DFT results

r²SCAN+rVV10 predicts that ordered CsHg₂.₅Cd₀.₅ [Amm2] has a min. plasma freq. over all directions of 2.67 eV, a maximum plasma energy ħω_p of 5.31 eV, a root-mean-square Fermi speed ⟨v_F²⟩^(1/2) of 5.86 10⁵ m/s, a ρλ figure of merit of 22.1 10⁻¹⁶ Ω m², a product of bulk resistivity and mean free path along the most favourable axis of 12.4 10⁻¹⁶ Ω m² and a highest ρλ among the transport axes of 38.7 10⁻¹⁶ Ω m².

r²SCAN+rVV10 predicts that B19 AuCd [Pmma] has a min. plasma freq. over all directions of 8.71 eV, a maximum directional plasma frequency ωp,max of 9.30 eV, a root-mean-square Fermi speed ⟨v_F²⟩^(1/2) of 14.92 10⁵ m/s, a ρλ figure of merit of 9.4 10⁻¹⁶ Ω m², a product of bulk resistivity and mean free path along the most favourable axis of 8.8 10⁻¹⁶ Ω m² and a highest ρλ among the transport axes of 9.8 10⁻¹⁶ Ω m².

PBEsol predicts that B₂PrRh₃ [P6/mmm] has a min. plasma freq. over all directions of 3.25 eV, a maximum directional plasma frequency ωp,max of 7.11 eV, a root-mean-square Fermi speed ⟨v_F²⟩^(1/2) of 4.72 10⁵ m/s, a ρλ figure of merit of 10.4 10⁻¹⁶ Ω m², a product of bulk resistivity and mean free path along the most favourable axis of 5.1 10⁻¹⁶ Ω m² and a highest ρλ among the transport axes of 21.5 10⁻¹⁶ Ω m².

r2SCAN predicts that AlLaSi [I4₁md] has a min. plasma freq. over all directions of 1.32 eV, a maximum directional plasma frequency ωp,max of 1.48 eV, a root-mean-square Fermi speed ⟨v_F²⟩^(1/2) of 4.31 10⁵ m/s, a ρλ figure of merit of 112.4 10⁻¹⁶ Ω m², a product of bulk resistivity and mean free path along the most favourable axis of 106.1 10⁻¹⁶ Ω m² and a highest ρλ among the transport axes of 127.7 10⁻¹⁶ Ω m².

PBEsol gives BPrPt₄ [P6/mmm] a min. plasma freq. over all directions of 2.70 eV, a maximum directional plasma frequency ωp,max of 5.42 eV, a root-mean-square Fermi speed ⟨v_F²⟩^(1/2) of 5.47 10⁵ m/s, a ρλ figure of merit of 19.9 10⁻¹⁶ Ω m², a product of bulk resistivity and mean free path along the most favourable axis of 11.0 10⁻¹⁶ Ω m² and a highest ρλ among the transport axes of 33.5 10⁻¹⁶ Ω m².

r2SCAN gives NZr₂ [P4₂/mnm] a min. plasma freq. over all directions of 3.10 eV, a maximum directional plasma frequency ωp,max of 5.31 eV, a root-mean-square Fermi speed ⟨v_F²⟩^(1/2) of 4.81 10⁵ m/s, a ρλ figure of merit of 15.3 10⁻¹⁶ Ω m², a product of bulk resistivity and mean free path along the most favourable axis of 8.7 10⁻¹⁶ Ω m² and a highest ρλ among the transport axes of 24.6 10⁻¹⁶ Ω m².

r2SCAN predicts that CrB-type VB [Cmcm] has a min. plasma freq. over all directions of 3.51 eV, a maximum directional plasma frequency ωp,max of 4.44 eV, a root-mean-square Fermi speed ⟨v_F²⟩^(1/2) of 4.52 10⁵ m/s, a ρλ figure of merit of 13.5 10⁻¹⁶ Ω m², a product of bulk resistivity and mean free path along the most favourable axis of 11.9 10⁻¹⁶ Ω m² and a highest ρλ among the transport axes of 17.9 10⁻¹⁶ Ω m².

r2SCAN predicts that As₂CsCu₄ [R3̄m] has a min. plasma freq. over all directions of 0.53 eV, a maximum directional plasma frequency ωp,max of 4.65 eV, a root-mean-square Fermi speed ⟨v_F²⟩^(1/2) of 6.26 10⁵ m/s, a ρλ figure of merit of 23.0 10⁻¹⁶ Ω m², a product of bulk resistivity and mean free path along the most favourable axis of 15.5 10⁻¹⁶ Ω m² and a highest ρλ among the transport axes of 711.5 10⁻¹⁶ Ω m².